Calculated properties

Q: What does rev-vdW-DF2 give for the reaction SiBr(CH3)2* → Si(CH3)2* + Br* on W(110)?
A: The transition-state Si–Br bond length for the bond being broken is 2.98 Å, the ν_imag of the transition state (magnitude, slab frozen) is 76 cm-1, the net atomic Bader charges summed over the adsorbate in the transition state is -0.51 e and the ZPVE correction to the forward barrier height is -0.01 eV.

Task: estimate the ωB97M-V with measured sublimation enthalpies result for the reaction Rh(EtCp)(chd)(g) + 13/2 O3(g) → Rh(s) + C6H6(g) + 7 CO2(g) + 11/2 H2O(g) (chd: 1,3-cyclohexadiene) (remark: this method missed its lab check).
Answer: change in enthalpy on reaction, ΔH, at 298 K -55.14 eV

Task: estimate the r²SCAN+rVV10 result for the reaction La-O + HCl → La-Cl + H-O of one molecule with one La-O bond in La2Si2O7 glass (at one 2.41 Å bond chosen for a low-lying TS, where the attacked La has 7 O neighbors and the leaving O has 1 Si and 2 La, at 97° and 121° to the bond) (remark: this method missed its lab check on reaction energies; a learned potential made the glass; other bonds change too; the search is unsure in glasses with a metal; the molecule falls apart with no barrier; the attacked bond doesn't fully break).
Answer: energy of reaction from the separated gas molecule and glass, negative when energetically favored -1.45 eV

Q: What does DD-r²SCAN give for interstitial nickel neighboring substitutional selenium (Ni_i–Se_Si) in c-silicon (ground-state configuration in each charge state)?
A: The V_rel (q = 0) is 7.0 Å^3, the biaxial strain coefficient of the defect formation energy ((001) plane, tensile positive), lowest value over all orientations, charge state 0 is -86 meV/%, the biaxial strain coefficient of the defect formation energy ((001) plane, tensile positive), highest value over all orientations, charge state 0 is 6 meV/%, the lowest slope of formation energy vs. tensile strain among defect orientations, uniaxial stress along [110], charge 0 is -48 meV/% and the highest slope of formation energy vs. tensile strain among defect orientations, uniaxial stress along [110], charge 0 is 9 meV/%.

Q: What does r²SCAN ΔSCF on r²SCAN+rVV10 geometries give for an N atom (in H3N2; bonded to H and N, and to 2 In of the surface) of the adsorbed product of the step OH* + N2H4 → NHNH2* + H2O on hydroxylated (111) surface of bixbyite-type In2O3 with a bridging OH coverage of 3.4 nm⁻² (surface concentration Γ = 0.56 nm⁻²) (remark: not checked against measurements; the product may have lower forms)?
A: The N 1s binding energy minus that of N bonded to 2 H and N in gaseous N2H4 is -2.66 eV, the initial-state N 1s CLS vs. N with 2 H and one N as nearest neighbors in N2H4 vapor is 0.19 eV and the final-state contribution to the N 1s core-level shift relative to N bonded to 2 H and N in gas-phase N2H4 is -2.85 eV.

Task: estimate the HSE06 on r²SCAN geometries result for an O atom (of a hydroxyl; neighbours Ga at 1.91 Å (which has 4 O), Zn at 2.08 Å (4 O), Zn at 2.18 Å (5 O); H at 0.971 Å; 0.97 Å from the defect) at interstitial H (charge -1; as a hydroxyl; nearest metals Ga at 2.4 Å, Zn at 2.6 Å, Zn at 2.7 Å, Zn at 2.8 Å and Zn at 2.8 Å) in amorphous gallium-zinc oxide (1:5 Ga:Zn) (remark: such values missed their lab check; a learned potential made the glass; metals trap two of the electrons, and in HSE06 such forms are almost never as stable as charge +1; includes a lasting rearrangement of the glass).
Answer: NQCC C_Q for ¹⁷O -6.62 MHz and asymmetry parameter η of the electric field gradient tensor 0.77

Task: estimate the r²SCAN ΔSCF on HSE06 geometries result for an N atom (bonded to 1 Al at 1.88 Å and 3 Ga at 1.92 to 1.95 Å; 3.4 Å from the defect's centre; 3.9 Å into the Al0.25Ga0.75N from the interface at the metal face (0001) of Al0.25Ga0.75N) at a Ga dangling bond (backed by three N) with Si in place of the Ga (charge 0; 0.5 Å into the Al0.25Ga0.75N from the interface at the metal face (0001) of Al0.25Ga0.75N) in a stack of Al0.25Ga0.75N/SiO2 heterostructure formed on the polar surfaces of Al0.25Ga0.75N (remark: atoms' shifts narrowly missed their lab check; one small model of the interface).
Answer: XPS binding-energy shift of N 1s from the same atom's defect-free value -0.04 eV

Q: What does LAK on r²SCAN geometries give for an O atom (bonded to 3 In and 1 Zn; 3.04 Å from the defect) at an O vacancy holding one H (charge +1; as H on metal; the missing O was bonded to 1 In and 3 Zn; nearest metals Zn at 2.0 Å, In at 2.2 Å, Zn at 2.3 Å, In at 3.0 Å and Zn at 3.1 Å) in amorphous indium-zinc oxide (1:1 In:Zn) (remark: such values missed their lab check; a learned potential made the glass; includes a lasting rearrangement of the glass)?
A: The NQCC C_Q for ¹⁷O is 3.32 MHz.

Task: estimate the HISS result for substitutional silver (Ag_C) in diamond (carbon) (total spin moment of 2 μB in the -1 charge state and 1 μB in the -2 charge state) (remark: the spin is unsure; such barriers missed their lab check, and real ones can be far lower).
Answer: electron capture barrier from Marcus theory (initial charge state -1) 2.16 eV

Task: estimate the HISS result for an oxygen vacancy with 2 nearby Hf replaced by 2 La, near the interface of monoclinic HfO2(001) with amorphous SiO2 (within monoclinic HfO2, 0.2 Å away from interface no. 1) (remark: one site in one model; a metastable level in HSE06; the same calculation in HSE06 missed its lab check).
Answer: (-1/-2) charge transition level above the VBM of monoclinic HfO2 4.03 eV

Q: What does harmonic transition-state theory on optB88-vdW//rev-vdW-DF2 give for the reaction HCOOH* → HCO* + OH* on Ru(0001) precovered with 1.3 dmbd per nm² (1.59 nm² cell, dmbd: 2,3-dimethylbutadiene) (remark: the same calculation in rev-vdW-DF2 missed its lab check on clean surfaces' barriers; any barrier to entering the layer is left out)?
A: The base-10 logarithm of the reaction probability per incident gas molecule at 300 °C, if not blocked by the layer is 0.0.

Q: What does transition-state theory on HSE06//r²SCAN+rVV10 with r²SCAN+rVV10's prefactor give for one F atom adsorbed on a monolayer of h-BN (remark: the same calculation in r2SCAN+rVV10 missed its lab check on barriers)?
A: The k_hop per path along the easiest direction (T = 25 °C) is 4.9e+06 s⁻¹, the k_hop per path along the easiest direction (T = 100 °C) is 1.1e+08 s⁻¹, the k_hop per path along the easiest direction (T = 250 °C) is 4.1e+09 s⁻¹ and the k_hop per path along the easiest direction (T = 400 °C) is 3.1e+10 s⁻¹.

Q: What does HSE06 on r²SCAN geometries give for an O atom (bonded to 3 Ga; 3.31 Å from the defect) at interstitial H (charge +1; as a hydroxyl; nearest metals Ga at 2.3 Å, Ga at 2.6 Å, Ga at 2.8 Å, Ga at 2.8 Å and Ga at 2.8 Å) in amorphous indium-gallium oxide (1:5 In:Ga) (remark: such values missed their lab check; a learned potential made the glass)?
A: The NQCC C_Q for ¹⁷O is 6.55 MHz.

Task: estimate the rev-vdW-DF2 result for the band of the antisymmetric N-C stretch of CH3 bonded to N (the higher in wavenumber of 2 such; 2 modes per cell) at the reacting site after the step O-H* + HfCp(NMe2)3 → O-Hf(NMe2)3* + CpH on α-cristobalite SiO2(101) with 4.9 single silanols per nm² (1.6 nm² cell) (remark: not checked against measurements; the product may have lower forms).
Answer: IIR per cell (E ⊥ surface) 24 km/mol

Task: estimate the rev-vdW-DF2 result for the elementary step Zn(Me-amd)(C2H5)* → Zn(Me-amd)* + C2H5* on the Co(0001) surface (Me-amd: N,N'-dimethylacetamidinate) (remark: an earlier saddle may be higher; a reactant or product has no intact minimum).
Answer: transition-state Zn–C bond length for the bond being broken 2.96 Å, ν_imag of the transition state (magnitude, slab frozen) 74 cm-1 and net atomic Bader charges summed over the adsorbate in the transition state -0.79 e

Task: estimate the result of a collision-limit estimate on CCSD(T)//PBE0-D3(BJ) for the gas-phase reaction W(CO)5(NCMe) → W(CO)5 + MeCN (NCMe: acetonitrile) (remark: not checked against measurements).
Answer: upper limit of log10 k∞ (k∞ in s⁻¹) at 200 °C 1.8, upper limit of log10 k∞ (k∞ in s⁻¹) at 300 °C 4.6 and upper limit of log10 k∞ (k∞ in s⁻¹) at 400 °C 6.6

Task: estimate the DFT-r2SCAN result for crystalline InAlP2 (P-4m2) with 6.8×10²⁰ cm⁻³ of Be impurities at 6.25% Al-site occupancy (atomically ordered alloy, neutral dopants on a regular lattice, r2SCAN cell of the dopant-free crystal, SOC off) (remark: the same calculation in HSE06 missed its lab check).
Answer: optical effective mass of the undoped host at the same hole concentration in the rigid-band approximation 0.661 m_e and bare plasma frequency ωp of the pristine host under rigid-band p-type doping to the same carrier density 1.19 eV

Q: What does DD-PBE0 on r²SCAN geometries give for a single Ni impurity in porous organosilicate glass (SiCOH) with methyl groups numbering two-thirds of the Si atoms (mean of per-cell minimum-energy sites) (remark: not checked against measurements; the glass is a bond-switching model)?
A: The transition level ε(2+/1+) measured from the VBM is 4.30 eV and the transition level ε(1+/1−) measured from the VBM is 7.45 eV.

Task: estimate the r²SCAN+rVV10 result for the reaction InCH3(g) → InCH3* (adsorption of a growth species) on GaN(000-1) surface with hydrogen adatoms (0.75 ML H coverage, 1.05 nm² surface cell) (remark: not checked against measurements).
Answer: reaction energy for adsorption (negative if exothermic) -1.29 eV

Q: What does ωB97M-V/SMD//B3LYP-D4 give for scission of the hafnium–oxygen bond of Hf(OH)3-OTi(OH)3, a cluster model of doped or mixed HfO2, by HCl in water (3 extra explicit H2O, [preassociated etchant] = 1 M, via initial coordination of the entering group to the metal) (remark: this method missed its lab check; includes the metal's uptake of water; the metal may hold too few waters; forms with a further bridge, which can be much lower, were left out)?
A: The Gibbs free energy of the first transition state (Hf-Cl bond formation) relative to the separated reactants at 25 °C is -42.6 kJ mol⁻¹, the G(first intermediate) − G(separated reactants) at 25 °C (intermediate with the bond intact and a new non-water group on the metal) is -78.7 kJ mol⁻¹, the Gibbs energy ΔG at 25 °C of transition state 2 (2 hydrogen transfers) referenced to infinitely separated reactants is -26.9 kJ mol⁻¹, the Gibbs free energy change at 25 °C from the separated reactants to the second intermediate, with the bond intact and a new non-water ligand on the metal center is -41.3 kJ mol⁻¹ and the ΔG(separated reactants → Hf-O cleavage TS3) at 25 °C is -26.9 kJ mol⁻¹.

Task: estimate the LAK on r²SCAN geometries result for a Ga atom (bonded to 4 O; 2.41 Å from the defect) at interstitial H (charge -1; as a hydroxyl; nearest metals Ga at 2.4 Å, In at 2.4 Å, Ga at 2.5 Å, Zn at 2.6 Å and Ga at 2.7 Å) in amorphous multicomponent oxide with In, Ga and Zn cations in a mole ratio of 1:4:1 (remark: such values missed their lab check; a learned potential made the glass; metals trap two of the electrons, and in HSE06 such forms are almost never as stable as charge +1).
Answer: C_Q(⁷¹Ga) -16.0 MHz

Task: estimate the r²SCAN-D4//ωB97X-D3(BJ) result for the product complex of the gas-phase ligand exchange Ru(Me-amd)2(CO)2 + SiH(CH3)3 → RuH(Me-amd)(CO)2 + Si(CH3)3(N(C(CH3)(NCH3))(CH3)) (singlet; Me-amd: N,N'-dimethylacetamidinate) (remark: not checked against measurements).
Answer: enthalpy change from the free reactants at 298 K -60.1 kJ mol⁻¹

Q: What does DFT-HSE06 give for nitrogen at the oxygen position neighboring calcium at the gallium position (N_O–Ca_Ga) in β-gallium oxide (ground-state configuration in each charge state) (remark: the supercell may bias an open shell's anisotropy; not checked against measurements)?
A: The shift of the defect formation energy on -1.5% hydrostatic volume change, q = +3, Fermi level pinned at the valence band maximum is 341 meV, the shift of the defect formation energy on +1.5% hydrostatic volume change, q = +3, Fermi level pinned at the valence band maximum is -354 meV, the change in defect formation energy at -2% biaxial strain in the (001) plane for charge state +3, with the Fermi level at the VBM is 458 meV, the change in defect formation energy at +2% biaxial strain in the (001) plane for charge state +3, with the Fermi level at the VBM is -227 meV, the formation energy relative to the unstrained crystal at -1% strain under [100] uniaxial stress, charge +3, Fermi energy at the valence band edge is -4 meV and the formation energy relative to the unstrained crystal at +1% strain under [100] uniaxial stress, charge +3, Fermi energy at the valence band edge is 6 meV.

Q: What does ωB97M-V/C-PCM//B3LYP-D4 with no outer waters and a literature proton hydration energy give for the aqueous half-reaction [SnCl2(H2O)4]²⁺ + 2 e⁻ ⇌ [SnCl2(H2O)] + 3 H2O (remark: the same calculation in ωB97M-V/SMD missed its lab check)?
A: The standard reduction potential vs. SHE is 1.28 V.

Task: estimate the DFT-PBEsol result for the band of the bend of OH bonded to two Hf (mixed with the antisymmetric Hf-O stretch of O bonded to three Hf; the 3rd highest in wavenumber of 4 such; one mode per cell) at the reacting site after the step O-HfCl3* + H2O → O-HfCl2(OH)* + HCl (earlier: HfCl4 binds at O-H and loses Cl as HCl) on hydroxylated m-HfO2(-111) (2.3 terminal OH and 2.3 μ-OH per nm²) (cell area 1.3 nm²) (remark: not checked against measurements; the product may have lower forms; rough, from few k-points).
Answer: IR intensity per cell summed over both in-plane directions 360 km/mol

Task: estimate the DFT-HSE06 result for a V_O defect in the vicinity of the interface between Al2O3 and the In-terminated (001) surface of InP (1.1 Å into the amorphous Al2O3 from interface 1, the upper cation-terminated (001) face of InP against Al2O3, at a site bonded to 2 Al + 1 In) (remark: one site in one model; this method missed its lab check).
Answer: energy of the +1/0 transition level relative to the valence-band edge of InP 1.16 eV, trap depth below the InP conduction band edge, +1/0 transition 0.16 eV, defect level (+1/0) above EV of a-Al2O3 2.82 eV and (+1/0) charge transition level below the CBM of amorphous Al2O3 2.61 eV

Task: estimate the HSE06 on r²SCAN geometries result for an In atom (bonded to 5 O; 3.81 Å from the defect) at interstitial H (charge -1; as a hydroxyl; nearest metals Ga at 2.3 Å, Ga at 2.3 Å, Zn at 2.8 Å, Zn at 3.0 Å and In at 3.0 Å) in amorphous multicomponent oxide with In, Ga and Zn cations in a mole ratio of 1:2:1 (remark: such values missed their lab check, which had only other elements; a learned potential made the glass; metals trap two of the electrons, and in HSE06 such forms are almost never as stable as charge +1; includes a lasting rearrangement of the glass; the sign means little, as η is near 1).
Answer: ¹¹⁵In C_Q -257 MHz

Task: estimate the harmonic transition-state theory on rev-vdW-DF2 result for the reaction MoCp2Cl2* → Mo(cyclo[CCHCHCHCH])CpCl2* + H* on Mo(110) precovered with 6.8 Cl per nm² (1.75 nm² cell) (remark: this method missed its lab check on clean surfaces' barriers; an adsorbed state may be short-lived; may be too fast, as any rise to the separated fragments isn't counted).
Answer: decadic logarithm of the forward rate coefficient in s⁻¹ at 200 °C 5.4, decadic logarithm of the forward rate coefficient in s⁻¹ at 300 °C 6.6 and decadic logarithm of the forward rate coefficient in s⁻¹ at 400 °C 7.4

Task: estimate the r²SCAN+rVV10 result for CO adsorbed on germanium (100)-(2×1) with one SH and one H on every dimer, the SH groups lined up on the same side of the row (coverage 0.78 × 10¹⁴ cm⁻², molecular state).
Answer: net atoms-in-molecules (Bader) charge on the adsorbate -0.03 e and change in vacuum level on adsorption 0.01 eV

Q: What does B3LYP-D4/C-PCM with no outer waters give for [Hf(C7H4O3)(OH)2(H2O)3]⁰(aq) (distorted capped trigonal prismatic, singlet, ligand bound by 1 carboxyl O and 1 phenolic O; ligand, in any protonation state: salicylate)?
A: The Hf–O(phenolic) bond length is 2.085 Å, the r(Hf–O_carboxyl) is 2.125 Å, the minimum Hf–OH bond distance is 2.016 Å, the d_max(Hf–OH) is 2.056 Å, the length of the shortest Hf–OH₂ bond is 2.311 Å and the largest Hf–Ow bond distance is 2.362 Å.

Task: estimate the TASK result for oxygen interstitial close to the amorphous Al2O3/amorphous InGaZn4O7 interface (4.4 Å deep in the amorphous Al2O3 measured from interface #1, number of Al bonds 3 for charge +2 e and 4 for charge -2 e) (remark: one site in one model; the defect moves or rebonds away from this site; the same calculation in HSE06 missed its lab check).
Answer: effective correlation energy U (negative for negative-U behavior), charge state -1 -0.72 eV

Task: estimate the ωB97X-V result for the gas-phase ligand-exchange TS for MoF5 + SiH2Cl2 → MoHF4 + SiHCl2F (doublet-state reaction).
Answer: Mo···F separation in the bond undergoing cleavage 2.07 Å, order of the breaking molybdenum-fluorine bond from Mayer analysis 0.38, Si···H separation in the bond undergoing cleavage 1.70 Å, order of the breaking silicon-hydrogen bond from Mayer analysis 0.43, d(Mo–H) of the forming bond 1.84 Å and Mayer's bond order for the nascent molybdenum-hydrogen bond 0.53